First-principles data

monoclinic HfO2, V_Hf-mediated Zr_Hf diffusion, path: the lowest for long-range travel along one line, charge -4 by DFT (PBEsol) (remark: a rival form or path lies close; not checked against measurements) => lowest principal value of the saddle's elastic dipole less the ground state's orientation average (positive if it expands the crystal) -18.9 eV, middle principal value of the saddle's elastic dipole less the ground state's orientation average (positive if it expands the crystal) -1.0 eV, highest principal value of the saddle's elastic dipole less the ground state's orientation average (positive if it expands the crystal) 3.2 eV
amorphous Ga-Zn oxide (Ga:Zn = 1:1), O atom (bonded to 1 Ga and 2 Zn; 2.93 Å from the defect) at an O vacancy holding two H (charge +2; as one H on metal and a hydroxyl; the missing O was bonded to 2 Ga and 2 Zn; nearest metals Ga at 1.8 Å, Zn at 2.6 Å, Zn at 2.9 Å, Ga at 3.0 Å and Zn at 3.1 Å) by HSE06 on r²SCAN geometries (remark: such values missed their lab check; a learned potential made the glass) => quadrupole coupling C_Q of ¹⁷O 5.34 MHz
sinoite (Si2ON2), Pt_i defect by r²SCAN with HSE06 band edges (remark: a lower state may be missing) => zero phonon line (electron capture at charge +1) 4.10 eV, relaxation energy (electron capture at charge +1) 1.54 eV, mean phonon energy (electron capture at charge +1) 58 meV, classical barrier to nonradiative capture (electron capture at charge +1) 1.07 eV, emission width at 300 K (electron capture at charge +1) 0.78 eV
reaction Mo((CH3)3CN)* → Mo* + (CH3)3CN* on Mo(110) precovered with 10.7 O per nm², surface cell area 1.12 nm² by RPBE//rev-vdW-DF2 (remark: this method puts whole depositions too far uphill; the layer rearranges into a higher form than its reference, and a lower one may exist; the layer has a lower arrangement that the search missed) => reaction energy (each species adsorbed separately) -0.51 eV